According to r²SCAN+U, monoclinic Ba₂Pr₂Co₄O₁₁ (P2/m) has a states at the Fermi level of 0.11 per eV per atom.
At the DFT (r2SCAN) level, Mg5Ni6Ga (Immm) shows a states at the Fermi level of 0.35 per eV per atom.